Computed values

Task: estimate the DFT-LDA result for orthorhombic nickel germanide [Pnma].
Answer: density of states N(E) averaged over approximately E_F ± 0.2 eV 0.294 states/eV per atom

Task: estimate the DFT (PBEsol) result for the (010) surface plane of orthorhombic TiZrN [Pmmn] (10.3-Å-thick slab).
Answer: surface energy γ 1.87 J/m²

Q: What does SevenNet-l3i5 (machine-learned potential) give for cubic NiCo₇ [Fm3̄m]?
A: The B_0 is 135 GPa.

Q: What does HSE06 hybrid DFT give for the (100) surface plane of orthorhombic PtNb₄ [Fmmm] (5.2-Å-thick slab)?
A: The calculated bandgap is 0.00 eV.

Q: What does HISS give for the (311) surface plane of L12 Ir₃Ti (6.9-Å-thick slab)?
A: The calculated bandgap is 0.00 eV.

Q: What does MEAM (force field) give for Pd5Ni2 [I4/mmm]?
A: The B_0 is 191 GPa.

Task: estimate the DFT-LDA result for a two-dimensional crystal of monoclinic Sb₄STe₅ [C2/m] (2-layer).
Answer: EA 4.68 eV

Q: What does DFT (PBEsol) give for the (101̄0) surface plane of TlHf₂C MAX phase (11.5-Å-thick slab)?
A: The density of states N(E) averaged over approximately E_F ± 0.2 eV is 0.514 states/eV per atom.

Task: estimate the AM05 result for orthorhombic SnGa₄Pd₃Ba₂ [C222].
Answer: density of states N(E) averaged over approximately E_F ± 0.4 eV 0.527 states/eV per atom

Task: estimate the DFT (PBEsol) result for the (101̄0) surface plane of rhombohedral SnLiS₂ [R3̄m] (4.3-Å-thick slab) (remark: doubtful: a label or description may not fit the structure that was computed).
Answer: EA 4.75 eV

Task: estimate the HSE12 result for tetragonal La₂AsP [P4/mmm].
Answer: calculated bandgap 0.22 eV

Q: What does HSE06 hybrid DFT give for trigonal Ni₃Pd₄Co [P3m1] (remark: doubtful: it includes the strain energy of another functional's geometry)?
A: The ΔH_f is -0.02 eV per atom.